DFT results

Crystal  System  Method  Remark  Result
surface-bound SiHCl on silicon-terminated NiSi2(111)  -  rev-vdW-DF2  -  shortest bond from adsorbate Si to surface Si 2.42 Å; shortest Si–Ni bond length between adsorbate and surface 2.82 Å; internal Si-H bond length of the adsorbate 1.50 Å; internal Si-Cl bond length of the adsorbate 2.11 Å
adsorbed SiCl on tetragonal MoSi2(112) (Si termination, 12.1 O/nm² preadsorbed)  surface cell area 1.24 nm²  rev-vdW-DF2  the surface itself rearranges; the layer rearranges into a lower form than its reference; may include a further rebuilding of the surface  shortest bond from adsorbate Si to surface Si 2.39 Å; internal Si-Cl bond length of the adsorbate 2.09 Å
SiH2SiH2 adsorbed on Ni/Si-terminated NiSi(010) (axes b < a < c)  -  rev-vdW-DF2  some starts fell apart, so it may be short-lived  shortest bond from adsorbate Si to surface Si 2.35 Å; shortest Si–Ni bond length between adsorbate and surface 2.49 Å; shortest H–Ni bond length between adsorbate and surface 1.62 Å; longest Si-H bond length in the adsorbate 1.64 Å; silicon–silicon bond length in the adsorbate 2.36 Å
SiH3SiH2/C54-TiSi2(111) (Si termination, Br precoverage 8.8 nm⁻²)  surface cell area 1.36 nm²  rev-vdW-DF2  the surface itself rearranges; the layer rearranges into a higher form than its reference, and a lower one may exist; an adsorbed state may be short-lived; the layer has a lower arrangement that the search missed; the search may have missed a lower arrangement of the layer; may include a further rebuilding of the surface; the layer is metastable  shortest bond from adsorbate Si to surface Si 2.38 Å; shortest Si–Ti bond length between adsorbate and surface 3.06 Å; shortest H–Ti bond length between adsorbate and surface 1.98 Å; longest Si-H bond length in the adsorbate 1.57 Å; silicon–silicon bond length in the adsorbate 2.37 Å
surface-bound SiH2 on silicon-terminated TaSi2(10-12)  -  rev-vdW-DF2  -  shortest bond from adsorbate Si to surface Si 2.48 Å; shortest Si–Ta bond length between adsorbate and surface 2.59 Å; shortest H–Ta bond length between adsorbate and surface 1.90 Å; longest Si-H bond length in the adsorbate 1.76 Å
surface-bound SiH3SiH on silicon-terminated NbSi2(10-12)  -  rev-vdW-DF2  -  shortest bond from adsorbate Si to surface Si 2.30 Å; shortest Si–Nb bond length between adsorbate and surface 2.64 Å; shortest H–Nb bond length between adsorbate and surface 1.89 Å; longest Si-H bond length in the adsorbate 1.73 Å; silicon–silicon bond length in the adsorbate 2.48 Å
SiHI2 adsorbed on Si-terminated CoSi2(111) precovered with 6.3 I per nm²  1.12 nm² cell  rev-vdW-DF2  -  shortest bond from adsorbate Si to surface Si 2.46 Å; longest I-Si bond length in the adsorbate 2.55 Å; internal Si-H bond length of the adsorbate 1.49 Å
surface-bound SiH3SiH2SiH2 on silicon-terminated Mo5Si3(110)  -  rev-vdW-DF2  a bond is so stretched that an adsorbate may be little more than its pieces; some starts fell apart, so it may be short-lived  shortest bond from adsorbate Si to surface Si 2.28 Å; shortest Si–Mo bond length between adsorbate and surface 2.52 Å; shortest H–Mo bond length between adsorbate and surface 1.75 Å; longest Si-H bond length in the adsorbate 1.63 Å; longest silicon-silicon bond length in the adsorbate 2.76 Å